First-principles data

When La₃ZrSb₅ (space group P6₃/mcm) is calculated with r2SCAN+rVV10, the theoretical energy band gap is 0.0 eV.

We ran DFT-r2SCAN on Ra2AcPaO6 (space group Fm-3m) and found that its theoretical energy band gap is 3.5 eV.

When H₃IO₂ (space group P-1) is calculated with r2SCAN+D4, the static dielectric constant is 5.

We ran DFT-r2SCAN on VFeSb (space group F-43m) and found that its ρ is 7.56 g/cc, its energy above the convex hull of competing phases is 58 meV atom⁻¹, its cohesion energy is 4.09 eV atom⁻¹ and its DOS at the Fermi level is 0.22 per eV per atom.

We ran r2SCAN+rVV10 on CuGaP₂S₆ (space group P-31c) and found that its volume is 19 Å³ per atom.

When HfOsIr (space group Pnma) is calculated with DFT-r2SCAN, the volume is 16 Å³ per atom.

We ran DFT-r2SCAN on W₄Ga (space group R-3m) and found that its shear modulus μ is 118 GPa and its Young's modulus is 308 GPa.

When K₂NbWO₆ (space group Fm-3m) is calculated with DFT-PBE, the volume is 13 Å³ per atom.

When double perovskite Cs₂CuInBr₆ is calculated with r2SCAN+rVV10, the ρ is 5.00 g/cc, the energy above the convex hull of competing phases is 24 meV atom⁻¹ and the cohesion energy is 3.06 eV atom⁻¹.

We ran DFT-HSE06 on Ba₂Pd₃O₄Br₂ (space group I4/mmm) and found that its volume is 22 Å³ per atom.

When NaAgO₂ (space group C2/m) is calculated with DFT-r2SCAN, the ρ is 5.20 g/cc and the energy above the convex hull of competing phases is 25 meV atom⁻¹.

When LiB₃C (space group Pnma) is calculated with DFT-HSE06, the theoretical energy band gap is 1.6 eV.